* SSc₆Se₂ (#14): r2SCAN net moment 0.00 μB/atom
* B₂CaNiRu (#119): r2SCAN net moment 0.00 μB/atom
* 1:2 ordered perovskite Ba₃MgO₉Ta₂: HSE06 net moment 0.00 μB/atom
* FePd₅ (#65): r2SCAN net moment 0.88 μB/atom
* B2 CoGa: OFR2 net moment 0.00 μB/atom
* CrMn₂O₆ (#162): r2SCAN (remark: the magnetic order is undecided) net moment 0.00 μB/atom
* AlNd₅Se₄ (#87): r²SCAN+rVV10 (remark: 4f moments left out) net moment 0.00 μB/atom
* Nb₄ReTa₄ (#12): r2SCAN net moment 0.00 μB/atom
* Ho₄Mn₃RuSi₄ (#6): r2SCAN (remark: 4f moments left out) net moment 0.00 μB/atom
* MgSb₄Te₇ (#164): r²SCAN+rVV10 net moment 0.00 μB/atom
* Fe₁₂Gd₂P₇ (#6): r2SCAN (remark: the magnetic order is undecided) net moment 0.45 μB/atom
* Al₄CuGaSe₈ (#81): r2SCAN net moment 0.00 μB/atom